First-principles data

- Sr2Cu(AsO4)2 in C2/m: r2SCAN+U shear modulus 20 GPa, Young's modulus 54 GPa
- Ca4La6IrPd39Al10 in Pmm2: r2SCAN meta-GGA shear modulus 50 GPa, Young's modulus 133 GPa
- Hf$_{2}$Zr$_{2}$NbC$_{4}$N in R$\bar{3}$m: r2SCAN meta-GGA shear modulus 194 GPa, Young's modulus 465 GPa
- SnGe3O8 in Cmmm: r2SCAN meta-GGA shear modulus 131 GPa, Young's modulus 331 GPa
- Ta$_{4}$Ag$_{3}$Al$_{4}$C$_{2}$ in R3m: r2SCAN meta-GGA shear modulus 80 GPa, Young's modulus 205 GPa
- Zr$_{2}$O$_{3}$Te in P4/nmm: r2SCAN+rVV10 shear modulus 54 GPa, Young's modulus 134 GPa
- PtSO$_{4}$ in P4$_{2}$/m: r2SCAN meta-GGA shear modulus 18 GPa, Young's modulus 46 GPa
- Cd$_{3}$Zn$_{7}$Cl$_{16}$ in P$\bar{1}$: r2SCAN+rVV10 shear modulus 10 GPa, Young's modulus 26 GPa
- Sc$_{2}$SiSe in Cmcm: r2SCAN meta-GGA shear modulus 63 GPa, Young's modulus 154 GPa
- KLaWO$_{5}$ in P2$_{1}$2$_{1}$2$_{1}$: r2SCAN meta-GGA shear modulus 19 GPa, Young's modulus 50 GPa
- Ba$_{3}$SnO in P6$_{3}$/mmc: r2SCAN+rVV10 shear modulus 23 GPa, Young's modulus 55 GPa
- Ni$_{7}$FeO$_{8}$ in I4/mmm: r2SCAN+U shear modulus 99 GPa, Young's modulus 256 GPa
- Li2Cr2O7 in C2/c: r2SCAN meta-GGA shear modulus 21 GPa, Young's modulus 52 GPa
- KHf$_{2}$TaN$_{4}$ in P6$_{3}$mc: r2SCAN meta-GGA shear modulus 104 GPa, Young's modulus 260 GPa
- Ba$_{3}$VSe$_{5}$ in P$\bar{3}$c1: r2SCAN+rVV10 shear modulus 24 GPa, Young's modulus 61 GPa
- Bi$_{2}$Ge$_{3}$Te$_{6}$ in R$\bar{3}$m: r2SCAN+rVV10 shear modulus 26 GPa, Young's modulus 63 GPa
- Sr$_{3}$Se$_{2}$Br$_{2}$ in R$\bar{3}$m: r2SCAN+rVV10 shear modulus 14 GPa, Young's modulus 34 GPa
- Li2BaGeS4 in I-42m: r2SCAN meta-GGA shear modulus 23 GPa, Young's modulus 58 GPa
- Li$_{2}$PbO$_{3}$ in C2/m: r2SCAN meta-GGA shear modulus 40 GPa, Young's modulus 103 GPa
- KLa4InTe4 in P2/m: r2SCAN+rVV10 shear modulus 21 GPa, Young's modulus 54 GPa
- CsPaSc2As2Te2 in R-3m: r2SCAN meta-GGA shear modulus 32 GPa, Young's modulus 79 GPa
- Cs2CuBi in Cmcm: GGA-PBEsol shear modulus 5 GPa, Young's modulus 13 GPa
- PdInSe$_{2}$ in R$\bar{3}$m: r2SCAN meta-GGA shear modulus 33 GPa, Young's modulus 88 GPa
- LiSr$_{2}$BiTe in P6$_{3}$/mmc: r2SCAN+rVV10 shear modulus 26 GPa, Young's modulus 61 GPa